Compound; System; Functional; Remark; Result
clean (001) facet of m-ZrO2; etch step CCl4(g) → CCl3 (near the surface, with no covalent bond to it) + Cl (on 2 Zr), where the CCl3 is held as a cation (CCl4 breaking its C-Cl bond), surface area of 1.07 nm² per cell; HSE06-D3(BJ)//r2SCAN+rVV10; "not checked against measurements; the surface is metastable, as it has a lower form"; "adsorption energy of the unreacted molecule (negative = exothermic) -0.67 eV; reaction energy from the separated reactants to the product 0.11 eV"
bare, unpassivated (110) InP; "C atom (bonded to 3 F and C; one of 2 alike) of intact adsorbed hexafluoroacetylacetone (enol), surface concentration Γ = 0.68 nm⁻²"; r2SCAN on r2SCAN+rVV10 geometries; -; "Bader atomic charge q(C) in the electronic ground state 1.82 e; peak-to-peak variation of the initial-state carbon 1s shift among like atoms 0.22 eV"
the gas-phase reaction Hf(OH)(OMe)3 → Hf(OMe)3 + OH; -; a collision-limit estimate on ωB97M-V//PBE0-D3(BJ); not checked against measurements; "log₁₀ of the upper-bound high-pressure-limit rate coefficient in s⁻¹ at 200 °C -41.8; log₁₀ of the upper-bound high-pressure-limit rate coefficient in s⁻¹ at 300 °C -31.4; log₁₀ of the upper-bound high-pressure-limit rate coefficient in s⁻¹ at 400 °C -24.1"
the gas-phase oxygen transfer WCp2 + N2O → WOCp2 + N2; -; PW6B95-D3(BJ)//ωB97X-D3(BJ); "the same calculation in ωB97M-V missed its lab check on transition metals' reaction enthalpies; strong spin-orbit coupling is left out"; heat of reaction ΔH at 298 K -408.7 kJ mol⁻¹